HISS + transition-state theory with a kT/h prefactor run on near-interface O vacancy in HfO2/SiO2/strained Si0.75Ge0.25(001) (in-plane lattice constant of Si), 2.6 Å into the amorphous SiO2 from interface 1, the upper (001) face of Si0.75Ge0.25 against SiO2, total charge 0, reaction: among the atoms of Si-Si + H2O, a step that breaks Si-H and O-H and forms Si-H and O-H (remark: one path at one site in one model; a more direct path may be much lower; not checked against measurements) finished: decadic logarithm of the forward rate constant in 1/s, corrected for zero-point energy, at 125 °C = -27.9, decadic logarithm of the forward rate constant in 1/s, corrected for zero-point energy, at 400 °C = -11.0, log10 k_−1 (k_−1 in s⁻¹, reverse step, ZPE-corrected) at 125 °C = -28.2, log10 k_−1 (k_−1 in s⁻¹, reverse step, ZPE-corrected) at 400 °C = -11.2
r2SCAN+rVV10 + transition-state theory with a kT/h prefactor run on dangling bond of O3≡Si• type near the Si(001)/SiO2 interface, 3.1 Å into the amorphous SiO2 from interface 1, total charge 0, reaction: Si-F + H2O → Si-OH + HF (remark: one path at one site in one model; not checked against measurements) finished: decadic logarithm of the forward rate constant in 1/s, corrected for zero-point energy, at 125 °C = -3.6, decadic logarithm of the forward rate constant in 1/s, corrected for zero-point energy, at 400 °C = 3.4, log10 k_−1 (k_−1 in s⁻¹, reverse step, ZPE-corrected) at 125 °C = 1.4, log10 k_−1 (k_−1 in s⁻¹, reverse step, ZPE-corrected) at 400 °C = 6.3
HISS + transition-state theory with a kT/h prefactor run on regular O atom near the interface of SiO2 on Si0.5Ge0.5(001) strained to Si, 0.5 Å into the amorphous SiO2 from interface 1, total charge +1, reaction: H in a bond of the channel → H on the interface's O (remark: one path at one site in one model; the reactants have a lower arrangement; not checked against measurements) finished: decadic logarithm of the forward rate constant in 1/s, corrected for zero-point energy, at 125 °C = -6.5, decadic logarithm of the forward rate constant in 1/s, corrected for zero-point energy, at 400 °C = 1.6
r2SCAN+rVV10 + transition-state theory with a kT/h prefactor run on near-interface oxygen vacancy in a-ZrO2/a-Al2O3, 5.2 Å into the amorphous Al2O3 from interface 1, total charge 0, reaction: the O vacancy + H2 → 2 H on its cations (remark: one path at one site in one model; not checked against measurements) finished: decadic logarithm of the forward rate constant in 1/s, corrected for zero-point energy, at 125 °C = 7.1, decadic logarithm of the forward rate constant in 1/s, corrected for zero-point energy, at 400 °C = 9.7, log10 k_−1 (k_−1 in s⁻¹, reverse step, ZPE-corrected) at 125 °C = -12.0, log10 k_−1 (k_−1 in s⁻¹, reverse step, ZPE-corrected) at 400 °C = -1.6
RPBE + transition-state theory with a kT/h prefactor run on regular hafnium–oxygen bond near the interface of HfSiO4 on silicon(001), 1.4 Å into the amorphous HfSiO4 from interface 1, the upper (001) face of Si against HfSiO4, total charge 0, reaction: Hf-O + H2 → Hf-H + H-O (remark: one path at one site in one model; not checked against measurements) finished: decadic logarithm of the forward rate constant in 1/s, corrected for zero-point energy, at 125 °C = -22.2, decadic logarithm of the forward rate constant in 1/s, corrected for zero-point energy, at 400 °C = -7.6, log10 k_−1 (k_−1 in s⁻¹, reverse step, ZPE-corrected) at 125 °C = 10.1, log10 k_−1 (k_−1 in s⁻¹, reverse step, ZPE-corrected) at 400 °C = 11.5
RPBE + transition-state theory with a kT/h prefactor run on an O dangling bond (backed by one Al) near the interface of amorphous Al2O3 on monolayer MoS2, 0.9 Å into the amorphous Al2O3 from interface 2, total charge 0, reaction: O-H → bare O + H on a nearby anion (remark: one path at one site in one model; a route with other bond changes is lower; not checked against measurements) finished: decadic logarithm of the forward rate constant in 1/s, corrected for zero-point energy, at 125 °C = -24.6, decadic logarithm of the forward rate constant in 1/s, corrected for zero-point energy, at 400 °C = -9.1, log10 k_−1 (k_−1 in s⁻¹, reverse step, ZPE-corrected) at 125 °C = 10.8, log10 k_−1 (k_−1 in s⁻¹, reverse step, ZPE-corrected) at 400 °C = 11.9
RPBE + transition-state theory with a kT/h prefactor run on SiO2 on Si0.75Ge0.25(001) with the in-plane lattice parameter of the Si0.75Ge0.25 fixed to that of Si, Si dangling bond (backed by two Si and one Ge, a model of the Pb1 centre) near the interface, 1.0 Å into the Si0.75Ge0.25 from interface 1, total charge 0, reaction: Si-H + NH3 → Si-NH2 + H2 (remark: one path at one site in one model; the bonds that change differ from those named; an end point may not be fully relaxed; not checked against measurements) finished: decadic logarithm of the forward rate constant in 1/s, corrected for zero-point energy, at 125 °C = -11.3, decadic logarithm of the forward rate constant in 1/s, corrected for zero-point energy, at 400 °C = -1.2, log10 k_−1 (k_−1 in s⁻¹, reverse step, ZPE-corrected) at 125 °C = -10.0, log10 k_−1 (k_−1 in s⁻¹, reverse step, ZPE-corrected) at 400 °C = -0.4
r2SCAN + transition-state theory with a kT/h prefactor run on threefold-coordinated C adatom atop a second-layer C, bonded to three Si and carrying a dangling bond, near the SiO2/4H-SiC interface on the polar faces, 0.5 Å into the amorphous SiO2 from interface 1, the Si face, (0001), of 4H-SiC against SiO2, total charge +1, reaction: among the atoms of C-H + H in a bond of the channel, a step that breaks C-H, Si-C and Si-H and forms C-Si and C-H (remark: one path at one site in one model; a more direct path may be much lower; the same calculation in HSE06 missed its lab check) finished: decadic logarithm of the forward rate constant in 1/s, corrected for zero-point energy, at 125 °C = 2.8, decadic logarithm of the forward rate constant in 1/s, corrected for zero-point energy, at 400 °C = 7.2, log10 k_−1 (k_−1 in s⁻¹, reverse step, ZPE-corrected) at 125 °C = -29.2, log10 k_−1 (k_−1 in s⁻¹, reverse step, ZPE-corrected) at 400 °C = -11.8
HISS + transition-state theory with a kT/h prefactor run on a Ga dangling bond (backed by three N) near the interface of SiO2 on the polar faces of Al0.25Ga0.75N, 0.6 Å into the Al0.25Ga0.75N from interface 1, the metal face, (0001), of Al0.25Ga0.75N against SiO2, total charge 0, reaction: Ga• + H2O → Ga-OH + H (remark: one path at one site in one model; the released atom ends up bonded, not free; not checked against measurements) finished: decadic logarithm of the forward rate constant in 1/s, corrected for zero-point energy, at 125 °C = -10.1, decadic logarithm of the forward rate constant in 1/s, corrected for zero-point energy, at 400 °C = -0.5
r2SCAN + transition-state theory with a kT/h prefactor run on an O vacancy near the interface of GeO2 on Ge(001) (model 2), 1.5 Å into the Ge from interface 1, total charge 0, reaction: Ge-Ge + H2 → Ge-H + H-Ge (remark: one path at one site in one model; not checked against measurements) finished: decadic logarithm of the forward rate constant in 1/s, corrected for zero-point energy, at 125 °C = -18.2, decadic logarithm of the forward rate constant in 1/s, corrected for zero-point energy, at 400 °C = -5.3